Within r²SCAN+rVV10 with HSE06 band edges, rhombohedral KYS2 (10-14) on orthorhombic InPO4 (112) is found to have a VBM of KYS2 relative to InPO4 of 2.01 eV and a CBM of KYS2 relative to InPO4 of 0.735 eV. Within r²SCAN+rVV10 with HSE06 band edges, Fm-3m Au(111) on R-3m MgCN2(11-20), fit 2 (remark: this method failed a lab check: a barrier's change between two metals on one substrate) is found to have an n-type barrier height of 3.25 eV and a p-type barrier height of 1.78 eV. The (211) surface of theta-AlF3 was studied in r2SCAN, where its specific surface energy equals 1.17 J m⁻². monoclinic CuAl (11-2) on a SiO2 (100) (I-42d) substrate was studied in r²SCAN+rVV10, where its minimum atom–atom distance between film and substrate equals 1.73 Å. Within r²SCAN+rVV10, hexagonal ZrNi3 (0001) on a cubic CdSe (111)A substrate (remark: this method failed a lab check: work of separation) is found to have a work of separation of 2.08 J m⁻². Within r²SCAN+rVV10, orthorhombic BeSiN2 (010) on a tetragonal InGaSb2 (100) [zincblende (110)] substrate is found to have a work of separation of 0.791 J m⁻², a minimum atom–atom distance between film and substrate of 1.97 Å and an interfacial dipole of 0.202 eV. tetragonal AgIr5La8 [I-4] was studied in r2SCAN, where its mass of Mg taken up in step 1 relative to initial sample mass equals 1.7 %. trigonal SnSe2 (0001) on cubic ThO2 (111) was studied in r²SCAN+rVV10 with HSE06 band edges, where its VBM of SnSe2 relative to ThO2 equals 0.205 eV and its CBM of SnSe2 relative to ThO2 equals -4.56 eV. trigonal Ho2O2Se (01-11) on a tetragonal BaSe3 (001) substrate was studied in r²SCAN+rVV10, where its work of separation equals 0.339 J m⁻², its minimum atom–atom distance between film and substrate equals 2.96 Å and its interfacial dipole equals -0.180 eV. Pb3Pt on amorphous SiO2 was studied in r2SCAN (remark: a learned potential made the glass), where its effective work function (EWF) equals 3.80 eV, its Φ_m,vac (separated metal slab) equals 3.83 eV and its rigid work of separation equals 0.042 J m⁻². Within r²SCAN+rVV10, trigonal CaIr2P2 (10-10) on an orthorhombic TiP2S6 (110) substrate is found to have a work of separation of 1.01 J m⁻², a minimum atom–atom distance between film and substrate of 2.23 Å and an interfacial dipole of -2.79 eV. Within r²SCAN+rVV10, I4/mcm TiSb2(101) on Pnma NiSi(001) is found to have a work of separation of 2.04 J m⁻², a minimum atom–atom distance between film and substrate of 2.47 Å and a work function difference (TiSb2 minus NiSi) of -0.200 eV. Within r²SCAN+rVV10, cubic BaO (100) on an orthorhombic Ca2SnO4 (010) substrate is found to have a work of separation of 1.25 J m⁻², a minimum atom–atom distance between film and substrate of 2.05 Å and an interfacial dipole of -2.48 eV. Within r²SCAN+rVV10, R-3m Pt3Te4(0001) on P-3m1 Ti2O(0001) is found to have a work of separation of 2.49 J m⁻², a minimum atom–atom distance between film and substrate of 2.56 Å and a work function difference (Pt3Te4 minus Ti2O) of 0.0115 eV. cubic LaS (100) on a rhombohedral Ba3Nb2O8 (01-12) substrate was studied in r²SCAN+rVV10 (remark: this method failed a lab check: work of separation), where its work of separation equals 0.751 J m⁻². Within r²SCAN+rVV10, face-centered cubic Ac (100) on an orthorhombic InGaN2 (100) [wurtzite (11-20)] substrate is found to have a minimum atom–atom distance between film and substrate of 2.35 Å and an interfacial dipole of -1.49 eV. orthorhombic SnS (100) on a trigonal MgBr2 (0001) substrate was studied in r²SCAN+rVV10, where its work of separation equals 0.218 J m⁻², its minimum atom–atom distance between film and substrate equals 3.61 Å and its interfacial dipole equals 0.188 eV. PbI2 on BiOI was studied in HSE06 with r²SCAN's spin-orbit shift, where its calculated band gap of BiOI equals 2.01 eV and its calculated band gap of PbI2 equals 2.54 eV. Within r²SCAN+rVV10, orthorhombic Ca2SnO4 (010) on a cubic MgAl2O4 (111) substrate is found to have a work of separation of 2.88 J m⁻², a minimum atom–atom distance between film and substrate of 1.69 Å and an interfacial dipole of 1.88 eV. Within r²SCAN+rVV10 with HSE06 band edges, fcc Cu (100)/rhombohedral KHoS2 (10-11) (remark: this method failed a lab check: a barrier's change between two metals on one substrate; 4f levels left out) is found to have an n-type barrier height of 0.715 eV and a p-type barrier height of 2.47 eV. Within r²SCAN+rVV10, the (21-30) surface of Cu6InGe [P-6m2] is found to have a specific surface energy of 1.43 J m⁻². cubic Ca (111)/orthorhombic K2PtS2 (011) was studied in r²SCAN+rVV10 with HSE06 band edges (remark: this method failed a lab check: a barrier's change between two metals on one substrate), where its n-type barrier height equals 0.435 eV and its p-type barrier height equals 1.97 eV. Within HSE06, cubic Br8Na6Zn [Fm-3m] is found to have a calculated smallest direct gap of 4.75 eV and a calculated band gap with SOC of 4.63 eV. hexagonal YSi2 (10-11) on a face-centered cubic Au (111) substrate was studied in r²SCAN+rVV10, where its work of separation equals 2.12 J m⁻², its minimum atom–atom distance between film and substrate equals 2.39 Å and its work function difference (YSi2 minus Au) equals -1.18 eV. cubic Si (111) on monoclinic PbTi3O7 (001) was studied in r²SCAN+rVV10 with HSE06 band edges, where its VBM of Si relative to PbTi3O7 equals 2.41 eV and its CBM of Si relative to PbTi3O7 equals 0.244 eV. Within r²SCAN+rVV10 with HSE06 band edges, hexagonal Mo2GaC (0001)/orthorhombic SiS2 (100), coincidence cell 2 (remark: this method failed a lab check: a barrier's change between two metals on one substrate) is found to have an n-type barrier height of 2.38 eV and a p-type barrier height of 1.50 eV. Within r²SCAN+rVV10 with HSE06 band edges, Fm-3m Ac(100) on R-3m Ca2AsI(10-14) (remark: this method failed a lab check: a barrier's change between two metals on one substrate) is found to have an n-type barrier height of 0.314 eV and a p-type barrier height of 1.79 eV. Within r²SCAN+rVV10, Pnma SrCaSn(100) on 4H SiC(11-20) is found to have a work of separation of 1.44 J m⁻², a minimum atom–atom distance between film and substrate of 2.45 Å and an interfacial dipole of -2.03 eV. Within r²SCAN+rVV10, Fe2P-type Pd2Si (10-10) on a hexagonal Tm (10-11) substrate is found to have a work of separation of 3.81 J m⁻², a minimum atom–atom distance between film and substrate of 2.69 Å and a work function difference (Pd2Si minus Tm) of 1.39 eV. Within r2SCAN, Pt3Cr on top of a-HfO2 (remark: a learned potential made the glass; this method failed a lab check: effective work function on HfO₂) is found to have an effective work function (EWF) of 4.79 eV. Within r2SCAN, a Ti5Si3 contact to ZnTe (001) is found to have an interfacial energy of 0.970 J m⁻². WSeS on ZrS2 was studied in r²SCAN+rVV10 with HSE06 band edges, where its CBM of WSeS relative to ZrS2 equals 0.989 eV.